ZnTe (F-43m), Ta on Zn's site | DD-RSH-CAM (remark: a charge may not be stable) | lowest thermodynamically stable charge state: -2 e
1T-HfS2 (P-3m1), Ru on Hf's site | DD-RSH-CAM | lowest thermodynamically stable charge state: -2 e
wurtzite beryllia (P6₃mc, #186), molybdenum interstitial defect (Moᵢ) | HSE (remark: a lower state may be missing; a further charge may be stable; this method missed its lab check) | lowest thermodynamically stable charge state: -4 e
monoclinic Al₇BN₈ (Cm, #8), boron-site hafnium (Hf_B), chemically ordered alloy | DD-RSH-CAM (remark: a charge may not be stable; a lower state may be missing; the carriers may be the host's own; a further charge may be stable; this method missed its lab check) | lowest thermodynamically stable charge state: -3 e
zinc-blende GeSi (F-43m), Co on Ge's site | HSE (remark: a charge may not be stable; this method missed its lab check) | lowest thermodynamically stable charge state: -2 e
3C-silicon carbide, nickel interstitial defect (Niᵢ) | r2SCAN with HSE06 band edges (remark: a lower state may be missing; a further charge may be stable) | lowest thermodynamically stable charge state: 0.00 e
monoclinic arsenic selenide, arsenic-site molybdenum (Mo_As), 4e site, 3-fold Se coordination, ⟨d⟩ = 2.43 Å | HSE (remark: a lower state may be missing) | lowest thermodynamically stable charge state: -1 e
hexagonal boron nitride, arsenic interstitial defect (Asᵢ) | HSE (remark: a lower state may be missing; a further charge may be stable; this method missed its lab check) | lowest thermodynamically stable charge state: -2 e
rutile magnesium fluoride (P4₂/mnm, #136), copper interstitial defect (Cuᵢ) | r2SCAN with HSE06 band edges (remark: a lower state may be missing) | lowest thermodynamically stable charge state: -1 e
zinc-blende cadmium sulphide, cadmium-site chromium (Cr_Cd) | HSE (remark: this method missed its lab check) | lowest thermodynamically stable charge state: 0.00 e
orthorhombic PZO (Pbam, #55), lead-site tin (Sn_Pb), 4g Wyckoff position, first coordination shell of 4 oxygen atoms at an average distance of 2.50 Å | DD-RSH-CAM (remark: a charge may not be stable; the carriers may be the host's own) | lowest thermodynamically stable charge state: -2 e
rhombohedral yttrium oxyfluoride (R-3m, #166), yttrium-site tantalum (Ta_Y) | DD-RSH-CAM (remark: the carriers may be the host's own; a charge may not be stable) | lowest thermodynamically stable charge state: -3 e
rutile (titania), titanium-site palladium (Pd_Ti) | HSE (remark: a further charge may be stable; a charge may not be stable; a lower state may be missing) | lowest thermodynamically stable charge state: -4 e
zinc-blende aluminum antimonide, aluminum-site iron (Fe_Al) | r2SCAN+rVV10 with HSE06 band edges (remark: a charge may not be stable; this method missed its lab check) | lowest thermodynamically stable charge state: -2 e
2H-molybdenum diselenide, molybdenum-site lanthanum (La_Mo) | r2SCAN+rVV10 with HSE06 band edges (remark: a charge may not be stable; this method missed its lab check) | lowest thermodynamically stable charge state: -3 e
molybdenite (molybdenum disulphide) (P6₃/mmc, #194), ruthenium interstitial defect (Ruᵢ) | HSE (remark: a lower state may be missing; a charge may not be stable; a further charge may be stable; this method missed its lab check) | lowest thermodynamically stable charge state: -2 e
fluorite calcium fluoride, calcium-site lithium (Li_Ca) | DD-RSH-CAM (remark: a further charge may be stable; this method missed its lab check) | lowest thermodynamically stable charge state: -1 e
cubic cerium dioxide, fluorine interstitial defect (Fᵢ) | r2SCAN with HSE06 band edges (remark: a lower state may be missing; a further charge may be stable) | lowest thermodynamically stable charge state: -1 e
cubic yttria, yttrium-site molybdenum (Mo_Y), lattice site of multiplicity 8 and Wyckoff letter a, bonded to 6 O, bond lengths averaging 2.28 Å | r2SCAN with HSE06 band edges (remark: the carriers may be the host's own; a charge may not be stable) | lowest thermodynamically stable charge state: -1 e
InAl7N8 (Cm), interstitial As, an ordered alloy | DD-RSH-CAM (remark: a lower state may be missing; this method missed its lab check) | lowest thermodynamically stable charge state: -1 e
germanium-I, gold interstitial defect (Auᵢ) | DD-RSH-CAM (remark: a lower state may be missing; the guest may have taken a host atom's site; a charge may not be stable; this method missed its lab check) | lowest thermodynamically stable charge state: -1 e
YAG (yttrium aluminum garnet), aluminum-site zinc (Zn_Al), Wyckoff 24d, CN = 4 (O), d_avg = 1.77 Å | HSE (remark: a further charge may be stable; not checked against measurements) | lowest thermodynamically stable charge state: -1 e
tetragonal GeSi₃ (P-4m2, #115), germanium-site platinum (Pt_Ge), chemically ordered alloy | r2SCAN with HSE06 band edges (remark: a charge may not be stable; this method missed its lab check) | lowest thermodynamically stable charge state: -1 e
cubic In₄AsP₃ (P-43m, #215), tantalum interstitial defect (Taᵢ), chemically ordered alloy | r2SCAN+rVV10 with HSE06 band edges (remark: a lower state may be missing) | lowest thermodynamically stable charge state: 0.00 e
sinoite (disilicon dinitride oxide), copper interstitial defect (Cuᵢ) | r2SCAN with HSE06 band edges (remark: a lower state may be missing; the carriers may be the host's own; a further charge may be stable) | lowest thermodynamically stable charge state: -1 e
wurtzite AlN (P63mc), Ru on Al's site | HSE (remark: a charge may not be stable) | lowest thermodynamically stable charge state: -3 e
monoclinic hafnia, hafnium-site rhodium (Rh_Hf) | HSE | lowest thermodynamically stable charge state: -3 e
cristobalite-like germanium diselenide (I-42d, #122), boron interstitial defect (Bᵢ) | HSE (remark: a lower state may be missing; this method missed its lab check) | lowest thermodynamically stable charge state: -1 e
cubic gallium(III) phosphide, cobalt interstitial defect (Coᵢ) | HSE (remark: a lower state may be missing; a charge may not be stable; this method missed its lab check) | lowest thermodynamically stable charge state: -1 e
trigonal tellurium, substitutional bromine (Br_Te) | r2SCAN+rVV10 with HSE06 band edges (remark: a charge may not be stable; this method missed its lab check) | lowest thermodynamically stable charge state: -1 e
HfZrO4 (Cmmm), interstitial Ti | DD-RSH-CAM (remark: a lower state may be missing; the carriers may be the host's own; a charge may not be stable; a further charge may be stable; this method missed its lab check) | lowest thermodynamically stable charge state: -2 e
monoclinic zirconium dioxide, chromium interstitial defect (Crᵢ) | r2SCAN with HSE06 band edges (remark: a lower state may be missing) | lowest thermodynamically stable charge state: -1 e